crystal	symmetry	functional	result
InP/Hg0.125Zn0.1875Mg0.6875Se on InP(110)	-	HSE06+SOC	valence band step from the second layer to the first layer 0.956 eV; calculated Eg(first layer) 1.38 eV; calculated Eg(second layer) 2.50 eV
Ca2AsI	R-3m	r²SCAN+rVV10	G 23 GPa; Young's modulus E 57 GPa
CsO(011) (Immm) covered by BN(0001) (P63/mmc)	-	r²SCAN+rVV10	W_sep 0.233 J/m^2; minimum interfacial distance 3.44 angstrom; interfacial dipole 0.0744 eV
ZrSeS on PdSe2	-	r²SCAN+rVV10	E_bind 13.9 meV/Å^2; interlayer distance 3.23 angstrom; interfacial dipole 0.100 eV
GaSb/In0.0625Ga0.9375Sb on GaSb(110)	-	HSE06+SOC	conduction band step from the first layer to the second layer -0.0512 eV; valence band step from the second layer to the first layer -0.0324 eV; calculated Eg(first layer) 0.593 eV; calculated Eg(second layer) 0.510 eV
BaMg2Sb2(0001) (P-3m1) covered by ZnSnAs2(110) (I-42d)	-	r²SCAN+rVV10	W_sep 0.731 J/m^2; minimum interfacial distance 2.54 angstrom; interfacial dipole 0.829 eV
interface of β-(Al0.125Ga0.875)2O3 with β-Al1.25In0.5Ga0.25O3, coherently strained to (010)-oriented β-Ga2O3	-	a dielectric-dependent hybrid+SOC	conduction band step from the first layer to the second layer 0.185 eV; calculated Eg(first layer) 5.24 eV; calculated Eg(second layer) 5.59 eV
LuNbO4(010) (C2/c) covered by Ge2Sb2Te5(0001) (P-3m1)	-	r²SCAN+rVV10	W_sep 0.314 J/m^2; minimum interfacial distance 3.28 angstrom; interfacial dipole -0.187 eV